reaction MoH2Cp2(g) + 2 CH3CH(CH3)OH(g) → Mo(s) + 2 cyclo[CH2CH2CH2CHCH](g) + 2 CH3C(CH3)O(g) by ωB97M(2) with measured sublimation enthalpies (remark: the same calculation in ωB97M-V missed its lab check) -> reaction enthalpy at 298 K -0.70 eV
the reaction RuCl2(CO)3(g) → Ru(s) + Cl2(g) + 3 CO(g) by ωB97M(2) with measured sublimation enthalpies (remark: the same calculation in ωB97M-V missed its lab check) -> reaction enthalpy at 298 K 3.29 eV